GGA-PBE gives HfSn₃O₈ (C2/m, monoclinic) (+2.4% biaxial strain in the (001) plane, other dimensions held) a CBM effective mass of 0.25 m₀.
PBE+D3(BJ) predicts that ordered In₀.₂₅Ga₀.₇₅Se₀.₂₅S₀.₇₅ (P3m1, trigonal) has an elastic stiffness c13 of 10.57 GPa, an elastic stiffness c33 of 39.06 GPa, an elastic stiffness c44 of 9.49 GPa and a Poisson's ratio (Voigt–Reuss–Hill average) of 0.252.
GGA-PBEsol gives IrCo₂Pt (I4̄m2, tetragonal) (-1% biaxial strain in the (100) plane) a volume of 12.4 Å3/atom.
revTPSS gives CrB4 (Immm) (remark: doubtful: it includes the strain energy of another functional's geometry) a ΔEf of -0.33 eV per atom.